Simulation summary

compound & space group & system & theory & remark & result \\
\hline
TiS2 & P63/mmc & -1% uniaxial strain along [0001] & GFN1-xTB (tight binding) & doubtful: it relaxed to a cell whose proportions differ from the given one's by over 8%; without LO-TO splitting & highest optical phonon frequency at Γ 367 cm^-1 \\
Dy3Co6In5 & Immm & - & DFT-PBE & - & enthalpy of formation -0.2 eV/atom \\
rutile CrO2 & P42/mnm & -1.6% biaxial strain in the (110) plane & DFT-PBEsol & - & strain along the (110) plane normal 0.698 % \\
GaAl5P6 & P3m1, #156 & - & DFT-PBEsol & - & density ρ 2.647 g/cm^3; mean nearest-neighbour (NN) spacing 2.364 Å; lattice constant a 3.857 Å; cell parameter along the c axis 19.01 Å; mean distance between the phosphorus site and the 4 closest atoms 2.367 Å \\
VMoO5 & I4mm & on the lattice of NbMoO5 & revPBE & - & density of states within about 0.2 eV of the Fermi energy 0.358 states/eV per atom \\
WIr3O8 & Cmmm, #65 & - & DFT-r2SCAN & doubtful: it includes the strain energy of another functional's geometry & enthalpy of formation -1.3 eV/atom \\
YInN2 & Imm2, #44 & - & SevenNet-0 (machine-learned potential) & - & G_Hill 78.84 GPa; Young's modulus (Voigt–Reuss–Hill average) 202.2 GPa; maximum zone-centre vibrational frequency of the computational cell 485.8 cm^-1; E − E(P4/nmm ordering) -13.32 meV per atom \\
tetragonal BaTiO3 & P4mm & +2.4% uniaxial strain along [001] & DFT-PBE & - & mean transverse normal strain -0.493 % \\
LaScTe3 & P3m1, #156 & - & PBE+D3(BJ) & - & average volume per atom 38 Å³/atom \\
In8Te2Se5S & P3m1, #156 & - & PBE+D3(BJ) & - & enthalpy of formation -0.4 eV/atom \\
ZrSiGeO6 & P2, #3 & - & DFT (LDA) & doubtful & directional harmonic mean hole mass ⟨1/m_h*⟩⁻¹ 2.536 mₑ \\
B2 IrAl & Pm-3m, #221 & - & WC & - & mean magnitude of the group velocity on the Fermi surface 3.909 10⁵ m/s \\